Calculated properties

r²SCAN + SOC predicts that NiCuSb2 (space group P-3m1) (remark: not checked against measurements) has a ρ₀λ product along a (constant mean free path approximation) of 10.5 ×10⁻¹⁶ Ω m², a resistivity–mean free path product for transport along c, constant-λ approximation of 16.0 ×10⁻¹⁶ Ω m² and a directionally averaged resistivity–mean free path product, constant-λ approximation of 11.9 ×10⁻¹⁶ Ω m².
GGA-PBEsol gives B2 RhBe (at the r2SCAN equilibrium geometry) a product of bulk resistivity and electron mean free path, ρ₀λ, for constant mean free path of 5.28 ×10⁻¹⁶ Ω m².
r²SCAN gives Chevrel-phase AgMo6S8 (at the r2SCAN equilibrium geometry) a ρ₀λ product along a (constant mean free path approximation) of 37.7 ×10⁻¹⁶ Ω m², a resistivity–mean free path product for transport along c, constant-λ approximation of 28.3 ×10⁻¹⁶ Ω m² and a resistivity times electron mean free path (same λ for all states, from the directional mean of the conductivity) of 34.0 ×10⁻¹⁶ Ω m².
r²SCAN predicts that Nb2CS2 (space group R-3m) (r2SCAN structure) (remark: without dispersion, so weakly bound layers or chains may lie too far apart) has a ρ₀λ product along a (constant mean free path approximation) of 13.4 ×10⁻¹⁶ Ω m², a resistivity–mean free path product for transport along c, constant-λ approximation of 175 ×10⁻¹⁶ Ω m² and a resistivity times electron mean free path (same λ for all states, from the directional mean of the conductivity) of 19.4 ×10⁻¹⁶ Ω m².
HSE predicts that YZn3 (space group Pnma) (r2SCAN structure, axes b < a < c) has a ρ₀λ product along a (constant mean free path approximation) of 16.8 ×10⁻¹⁶ Ω m², a ρλ along the b axis at constant λ of 14.3 ×10⁻¹⁶ Ω m², a resistivity–mean free path product for transport along c, constant-λ approximation of 24.7 ×10⁻¹⁶ Ω m² and a resistivity times electron mean free path (same λ for all states, from the directional mean of the conductivity) of 17.7 ×10⁻¹⁶ Ω m².
GGA-PBEsol gives CsCl-type LaIn (space group Pm-3m) (r2SCAN structure) (remark: the lattice has imaginary phonons at 295 K in one or more functionals) a product of bulk resistivity and electron mean free path, ρ₀λ, for constant mean free path of 29.6 ×10⁻¹⁶ Ω m².
LAK predicts that orthorhombic Y3Os (space group Pnma) (after r2SCAN structural relaxation, unit cell with c < a < b) has a ρ₀λ product along a (constant mean free path approximation) of 37.6 ×10⁻¹⁶ Ω m², a ρλ along the b axis at constant λ of 32.2 ×10⁻¹⁶ Ω m², a resistivity–mean free path product for transport along c, constant-λ approximation of 30.1 ×10⁻¹⁶ Ω m² and a resistivity times electron mean free path (same λ for all states, from the directional mean of the conductivity) of 33.0 ×10⁻¹⁶ Ω m².
r²SCAN predicts that tetragonal CaAg2Ge2 (space group I4/mmm) (remark: not checked against measurements) has a ρ₀λ product along a (constant mean free path approximation) of 18.7 ×10⁻¹⁶ Ω m², a resistivity–mean free path product for transport along c, constant-λ approximation of 11.9 ×10⁻¹⁶ Ω m² and a directionally averaged resistivity–mean free path product, constant-λ approximation of 15.7 ×10⁻¹⁶ Ω m².